r2SCAN+D3(BJ) gives a free-standing 2D crystal of Br1 Ca1 O1 in C2/m, No. 12 (2L) (remark: doubtful) an effective mass of electrons of 0.88 m_e.

HISS predicts that a sheet of WMoSSe3 in P21/m (4 layers) has an effective mass of electrons of 1.15 m_e.

HSEsol predicts that Ca2 Mo1 O5 in C2, No. 5 (remark: doubtful) has an effective mass of electrons of 6.99 m_e.

r2SCAN+D3(BJ) predicts that Cd1 Ga1 Sb1 Te1 in R3m, No. 160 (remark: doubtful: the gap is so narrow that the bands may be inverted) has an effective mass of electrons of 0.02 m_e.

DFT (PBEsol) gives Cl2 Hg1 O2 Pb1 Sn1 in Cm, No. 8 an effective mass of electrons of 0.50 m_e.

HSE06 hybrid DFT gives Ba1 O8 P2 Se1 in C2/m, No. 12 (remark: doubtful) an effective mass of electrons of 0.95 m_e.

DFT-LDA predicts that Ga2 S1 Se1 Te1 in Cm, No. 8 has an effective mass of electrons of 0.16 m_e.

WC predicts that As1 Li2 P1 Sr2 in Pmc2₁, No. 26 has an effective mass of electrons of 0.46 m_e.

DFT (PBEsol) predicts that Al3 As3 Ga1 In1 Sb2 in C222, No. 21 has an effective mass of electrons of 0.06 m_e.

HSE06 hybrid DFT gives Br2 I1 K1 in R-3m, No. 166 an effective mass of electrons of 0.67 m_e.

r2SCAN meta-GGA predicts that Ba3 O2 S3 Si1 in Cmm2, No. 35 has an effective mass of electrons of 0.98 m_e.

DFT (PBEsol) gives Y4Al3GaO12 in P-1 an effective mass of electrons of 0.59 m_e.

r2SCAN+SOC predicts that Ba2SnTe3 in C2/c (remark: doubtful) has an effective mass of electrons of 0.31 m_e.

r2SCAN meta-GGA gives Ag2 S6 Sc2 Sn1 in C2/m, No. 12 an effective mass of electrons of 0.68 m_e.

r2SCAN+D3(BJ)-ATM gives Cd2 F5 K1 in Immm, No. 71 an effective mass of electrons of 0.49 m_e.

optPBE-vdW predicts that Br4 H4 Hf4 S1 Te3 in R3m, No. 160 has an effective mass of electrons of 0.62 m_e.

HISS+SOC gives a sheet of Hf2S3Se in Pm (2 layers) an effective mass of electrons of 0.41 m_e.

DFT (PBEsol) predicts that Cd4HgS2Se3 in Cm has an effective mass of electrons of 0.04 m_e.

GLLB-SC gives Hg1 Se2 Tl2 in Pbam, No. 55 an effective mass of electrons of 0.29 m_e.

r2SCAN+rVV10 predicts that lead zirconate (PbZrO₃) in R-3, No. 148 has an effective mass of electrons of 0.97 m_e.

r2SCAN+D3(BJ) predicts that Ba1 Ga1 Li1 P2 in C2/m, No. 12 has an effective mass of electrons of 0.36 m_e.

HSE06 hybrid DFT gives Al2 B1 Ga1 N4 in I-4, No. 82 an effective mass of electrons of 0.43 m_e.

WC gives Ag1 Ba1 Bi1 Se3 in P2₁/m, No. 11 an effective mass of electrons of 0.27 m_e.

MS1 gives Ba4 Ca5 Se3 Te6 in C2, No. 5 (remark: doubtful) an effective mass of electrons of 0.40 m_e.

DFT-LDA predicts that Al1 Mn1 Si1 in Pnma, No. 62 (remark: doubtful) has an effective mass of electrons of 1.26 m_e.

DFT (PBEsol) gives Be1 S4 Zn3 in P-43m, No. 215 an effective mass of electrons of 0.23 m_e.

DFT (PBEsol) gives Ba4 Cu8 Se5 Te3 in Pm, No. 6 an effective mass of electrons of 0.17 m_e.

DFT (PBEsol) gives Ca4 Ge1 Te5 in I4, No. 79 (remark: doubtful) an effective mass of electrons of 0.39 m_e.

DFT (PBEsol) predicts that Bi3 Li1 O12 Sr4 in Im-3m, No. 229 has an effective mass of electrons of 0.29 m_e.

r2SCAN+D3(BJ) predicts that a sheet of InGaSSe in P3m1 (1 layer) has an effective mass of electrons of 0.21 m_e.

r2SCAN+rVV10 gives Co1 Cu1 S2 in R-3m, No. 166 an effective mass of electrons of 0.48 m_e.

DFT-LDA predicts that Al5 As2 N3 in C2, No. 5 has an effective mass of electrons of 0.28 m_e.